{"compound": "α-cristobalite SiO2(101) with 4.9 single silanols per nm²", "system": "band of the O-H stretch of weakly hydrogen-bonded OH bonded to Hf and Si (one mode per cell) at the reacting site after the step Ta-O-H* + HfCl4 → Ta-O-HfCl3* + HCl (earlier: TaCl5 binds at O-H and loses Cl as HCl, then H2O replaces the grafted group's Cl with OH, releasing HCl (four times)), 1.6 nm² cell", "method": "PBEsol", "remark": "not checked against measurements; the product may have lower forms; rough, from few k-points", "infrared intensity per cell, sum of the two in-plane polarizations [km/mol]": 140}